First-principles data

Compound	Space group	Theory	Result
HfZrAsBr2	P3m1	r2SCAN+rVV10, for the best-conducting or the mean polarisation	ħω_p of the lowest plasmon (most conductive polarisation or polarisation average) 19.50 eV
Na2Ba2P	No. 164	optB86b-vdW	heat of formation -0.50 eV atom⁻¹